Q: What does Boltzmann equation in r2SCAN+U give for Co2O7P2 (P21/c)?
A: The κC/(κP + κC) at room temperature (r2SCAN+U phonon BTE) is 31.62 % and the r2SCAN+U average phonon linewidth-to-frequency ratio at room temperature is 6.2 %.

Task: estimate the HSE06, with a core hole result for LiNbO3-type O3SnZn.
Answer: largest O 1s core-level shift between sites in HSE06 0.00 eV

Q: What does r2SCAN give for hexagonal RuScSi?
A: The net spin moment is 0.0 μB per atom.

Q: What does r2SCAN give for HfNY (P-6m2)?
A: The K0 is 120 GPa.